Computed values

crystal; symmetry; case; theory; ionisation energy [eV]
Ag₂AlBSe₄ (100); I-4; 8.6 Å film; GGA-PBEsol; 5.5